First-principles data

SrMg₅Sb₄ (P3̄m1, no. 164), free holes by HSE06+SOC → max. power factor/τ (T = 300 K) 3.2 ×10¹⁰ W/(m K² s), max. power factor/τ (T = 600 K) 9.9 ×10¹⁰ W/(m K² s), max. power factor/τ (T = 900 K) 17 ×10¹⁰ W/(m K² s)
Sn₂Sb₂Te₅ (P3̄m1, no. 164), free holes by r2SCAN+SOC (remark: The undoped crystal's own electrons and holes change the coefficient by 10 μV/K or more up to 10¹⁹ per cm³ at 300 K, up to 10²⁰ at 600 K and up to 10²⁰ at 900 K, and the second set's often at heavier doping and lower temperature too. Those values hang on the overlap, and on giving electrons and holes the same relaxation time. r2SCAN can close a real gap) → max. power factor/τ (T = 300 K) 14 ×10¹⁰ W/(m K² s), max. power factor/τ (T = 600 K) 25 ×10¹⁰ W/(m K² s), max. power factor/τ (T = 900 K) 26 ×10¹⁰ W/(m K² s)
potassium hexachlorostannate(IV) (P2₁/c, no. 14), free holes by HSE06+SOC → max. power factor/τ (T = 600 K) 20 ×10¹⁰ W/(m K² s), max. power factor/τ (T = 900 K) 22 ×10¹⁰ W/(m K² s)
Sb₂Se₂S (R3m, no. 160), free holes by HSE06+SOC → highest power factor normalised by the relaxation time at 300 K with a Seebeck coefficient of magnitude no less than 100 microvolts per K 23 ×10¹⁰ W/(m K² s)